First-principles data

[r²SCAN+D3(BJ)] RbYLuF7 [Amm2] (remark: without LO-TO splitting): highest phonon wavenumber at q = 0 (without LO–TO splitting) = 523 cm^-1
[HSE06] MgHgTe2 [Pmn21, #31], P = 2 GPa (remark: without LO-TO splitting): highest phonon wavenumber at q = 0 (without LO–TO splitting) = 280 cm^-1
[r²SCAN+D3(BJ)] titanium(IV) telluride [P63mc, #186], +1.5% (0001) biaxial strain (remark: without LO-TO splitting): highest phonon wavenumber at q = 0 (without LO–TO splitting) = 274 cm^-1
[LDA] magnesium boronitride [P4/mmm, #123] (remark: without LO-TO splitting): highest phonon wavenumber at q = 0 (without LO–TO splitting) = 1768 cm^-1